[DFT-PBEsol] Co substituting for Ir at the coincidence interface of IrAl(110) with O-terminated α-quartz SiO2(0001), one solute atom per 1.27 nm², matched at 10:6 surface cells, rotated by 0°, SiO2 strained by 1.4% and -0.6% (remark: not checked against measurements; an idealized interface, with no sites tried inside the SiO2; the partner has distorted): minimum segregation energy over all sites, relative to a substitutional site in bulk IrAl (negative if bound) = -0.70 eV
[DFT-PBEsol] Al-site Mn at the commensurate IrAl(110)/TaN(0001) heterointerface, with TaN in the WC structure type and Ta-terminated, A = 1.14 nm² per solute, coincidence lattice of 9:16 surface meshes, azimuthal rotation 5.9°, TaN strained by -0.4% and -4.2% (remark: not checked against measurements; an idealized interface, with no sites tried inside the TaN): minimum segregation energy over all sites, relative to a substitutional site in bulk IrAl (negative if bound) = -0.06 eV